First-principles data

Crystal & Space group & Method & Bulk modulus [GPa] & Shear modulus [GPa] & E [GPa] \\
\hline
MnGeF6 & R-3 & PBEsol & 20 & 24 & 51 \\
Cr1 K1 Se2 & R$\bar{3}$m, #166 & r2SCAN+rVV10 & 52 & 33 & 82 \\
N2 Ti1 V1 & R$\bar{3}$m, #166 & r2SCAN & 271 & 194 & 469 \\
Ag1 K1 Se1 & P6$_{3}$/mmc, #194 & r2SCAN & 32 & 18 & 45 \\